crystal; system; functional; remark; result
amorphous indium gallium zinc oxide (In:Ga:Zn = 1:3:6 in atomic ratio) with interstitial hydrogen; realization no. 1 of the 154-atom cell; DD-PBE0 + transition-state theory with r2SCAN prefactors; "a learned potential made the glass; the activation energy is too high, to judge by measurements"; "log10 of the defect's diffusivity in cm²/s (charge +1, at 100 °C) -17.8; log10 of the defect's diffusivity in cm²/s (charge +1, at 200 °C) -14.3; log10 of the defect's diffusivity in cm²/s (charge +1, at 300 °C) -12.1; log10 of the defect's diffusivity in cm²/s (charge +1, at 400 °C) -10.5"
Ag(111) (clean surface); ordered monolayer of the thiol C10H5F17S (R-SH → RS* + ½ H2, R = 1H,1H,2H,2H-perfluorodecyl), 2.78 molecules/nm², 1 per cell; rev-vdW-DF2; not checked against measurements; work function of the uncoated surface 4.77 eV
C substituting for one Ta atom at a depth of 2.2 Å in Ta(110); carbon relaxes away from the ideal site; r2SCAN+rVV10 on rescaled rev-vdW-DF2 geometries; "the same calculation in rev-vdW-DF2 missed its lab check on pure metals; metastable, as a structure with a displaced host atom lies over 1 eV lower"; "substitution energy (C taken from gaseous CH4 minus 2 H2, Ta returned to solid Ta) 2.89 eV; segregation energy (from the like site 4.6 Å deep, negative if this site is favored) -0.23 eV"
gaseous [Pb(OMe)2]2; -; PBE0-D3(BJ); -; "shortest Pb-O distance (centre to ligand) 2.098 Å; longest Pb-O distance (centre to ligand) 2.283 Å; intrinsic atomic orbital charge on the central Pb 0.98 e; Bader charge on the central Pb 1.31 e; distance between the two central atoms 3.642 Å"
SiH4 adsorbate on a hydroxylated TiO2(001) anatase surface with a terminal OH coverage of 4.7 per nm²; molecularly adsorbed at 0.78 per nm²; ωB97M-V//r2SCAN+rVV10; "not checked against measurements; the real surface's reconstruction is left out"; adsorption energy (negative if bound) -0.29 eV
amorphous In-Ga oxide (In:Ga = 2:1); "O atom (bonded to 3 In; 2.98 Å from the defect) at interstitial H (charge -1; as H on metal; nearest metals Ga at 1.8 Å, In at 1.8 Å, In at 2.9 Å, Ga at 3.0 Å and Ga at 3.3 Å)"; HSE06 on r2SCAN geometries; "such values missed their lab check; a learned potential made the glass; usually not the lowest form at this charge; the sign means little, as η is near 1"; quadrupole coupling C_Q of ¹⁷O -2.88 MHz
polar o-Hf0.5Zr0.5O2(001) (space group Pca2_1) between TaN(001) electrodes in short circuit; 8 cation planes thick, ordered alloy, rock-salt TaN strained to fit the film, abrupt single-domain model, polarization counted from cubic fluorite, planes counted from the interface that the polarization points away from; r2SCAN+rVV10; "not checked against measurements; the electrode is strained by up to 6.9%"; "out-of-plane polar cation-anion offset in cation plane 2 0.39 Å; out-of-plane polar cation-anion offset in cation plane 3 0.27 Å; out-of-plane polar cation-anion offset in cation plane 4 0.27 Å; out-of-plane polar cation-anion offset in cation plane 5 0.27 Å; out-of-plane polar cation-anion offset in cation plane 6 0.26 Å; out-of-plane polar cation-anion offset in cation plane 7 0.26 Å"
gaseous Se(iPr)2⁺; doublet, cation of: diisopropylselenium; ωB97X-D3(BJ); -; "Hirshfeld charge on the Se atom 0.49 e; Hirshfeld charge on each isopropyl ligand 0.26 e; Hirshfeld spin population on the Se atom 0.85; Hirshfeld spin population on each isopropyl ligand 0.07"
amorphous SiO2 with 4.1 OH/nm²; "reaction [C4H7O2]* + HfCp(NMe2)3 → NMe2* + [C4H7O2]Hf(C5H5)(NMe2)2 (HfCp(NMe2)3 = (cyclopentadienyl)tris(dimethylamido)hafnium) at a full inhibitor layer of butanoic acid (bound by nPrCOOH + OH* → C4H7O2* + H2O; 3.4 per nm²), less one molecule per cell,, supercell area of 1.45 nm²"; HSE06-D3(BJ)//r2SCAN+rVV10; "not checked against measurements; a higher saddle may lie on the way; an unconfirmed saddle; one patch of a glass that a learned potential made; the slab has a lower form"; "transition-state energy (relative to the separated reactants) 0.61 eV; activation barrier (from the adsorbed state) 1.82 eV"
gas-phase reaction MoO2(NEt2)2 → MoO2(NEt2) + NEt2; -; a collision-limit estimate on ωB97M-V//PBE0-D3(BJ); not checked against measurements; "log10 of an upper bound on the high-pressure rate constant in s⁻¹ (200 °C) -14.0; log10 of an upper bound on the high-pressure rate constant in s⁻¹ (300 °C) -8.0; log10 of an upper bound on the high-pressure rate constant in s⁻¹ (400 °C) -3.7"
Al(CH3)3 adsorbate on the Al termination of θ-CuAl2(001) with an existing adlayer of 6.8 CH3 per nm²; A = 1.46 nm²; rev-vdW-DF2; the surface itself rearranges; longest Al-C bond length within the adsorbate 1.99 Å
amorphous Al2O3 with an OH coverage of 7.2 nm⁻²; etch step HF(g) → F (on 1 Al) + H (on 1 O) (HF splitting its H-F bond, starting over Al and O), cell area 1.11 nm²; RPBE//r2SCAN+rVV10; "not checked against measurements; one patch of a glass that a learned potential made; the surface is metastable, as it has a lower form"; "adsorption energy before reaction (negative if bound) -0.62 eV; reaction energy (from the separated reactants to the product) -0.60 eV; energy of the same dissociation (from the separated reactants to its lowest product found, which may be bonded otherwise than in the equation) -0.96 eV"